Computed values

The Ga-vacancy pair (GaAl–VAl) in wurtzite aluminum nitride (charge -3) was studied in r2SCAN (remark: such values missed their lab check, which had only other elements), where its initial-state Al 2p core-level binding-energy shift relative to the perfect crystal, averaged over 4 atoms 2.7 Å from the defect center equals -1.75 eV, its initial-state Al 2p core-level binding energy shift relative to the pristine crystal for an atom 3.8 Å from the defect center equals -1.48 eV, its initial-state Al 2p core-level binding energy shift relative to the pristine crystal for an atom 4.0 Å from the defect center equals -1.69 eV and its initial-state Al 2p core-level binding-energy shift relative to the perfect crystal, averaged over 2 atoms 4.4 Å from the defect center equals -1.47 eV.